{"compound": "a free-standing (011) film of 8 cation layers cut from polar orthorhombic (Pca21) HfO2", "system": "polar axis c, 1×2 cell, with 3 × (F⁻ added on the positive face and O replaced by F on the negative face) per 74 Å² cell", "method": "r2SCAN on r2SCAN+rVV10 geometries", "remark": "not checked against measurements", "ΔE_bulk of the parent phase relative to the m-phase (P21/c) [meV per cation]": 61.7}